Formula	Symmetry	Case	Method	Volume per atom [Å3/atom]
Heusler InMnPd₂	-	-	DFT-PBEsol	16
BaNi4InO7	F-43m	-	DFT-r2SCAN	13
S₄Sn₃Zn	R3̄m	-	DFT-r2SCAN	22
W3Mo3Ni2	P4mm	-	EAM (force field)	16
ordered ScAgCuIn₀.₅Ga₀.₅	P4̄m2	-	r²SCAN+SOC	17
BrCa₄ClH₆	C2/m	-1.5% uniaxial strain along [010]	DFT-HSE06	15
AlB₂	P6/mmm	-	MS1	9
As₄Te₅	P2₁/m	at 0.5 GPa	PET-OMAD-S+D3(BJ) (machine-learned potential)	27
Co2Al3	P-3m1	-	SevenNet-0 (machine-learned potential)	14
Fe₄GaSc₅	P4/mmm	-	DFT-PBEsol	15
Fe₂NNiZn	P4/mmm	-	SOGGA	10
AlCdPt₂	P4/mmm	-	DFT-PBEsol	15
Al₃CoHfNi₂Zr₂	Amm2	-1% biaxial strain in the (001) plane	DFT-r2SCAN	15
AgCu₆Ni₂Sn₃	Imm2	-	DFT-r2SCAN	14
Fe₂Ga	P3̄m1	-	DFT (LDA)	11
Cu₃FeHf₄	P4/mmm	-	DFT-PBEsol	16
B₂GaO₆Sc	R3̄	-	PET-OMat-S (machine-learned potential)	10
Hf2Ti2PdCu	Cmmm	-1.2% biaxial strain in the (001) plane	DFT-r2SCAN	17
RbAgSiBr6	P312	-	PBEsol+D3(BJ)	31
F₃PS	Pmn2₁	at 8 GPa	rev-vdW-DF2	13
Al₅MoNiTi	P2	-	DFT-PBEsol	14
BiSSc₂	R3̄m	-	DFT-HSE06	22
ordered Sn₀.₁₂₅Ge₀.₂₅Si₀.₆₂₅	Pmm2	-	DFT (LDA)	22
C₁₂H₄Sb₂Se₂	P1̄	-	rVV10	14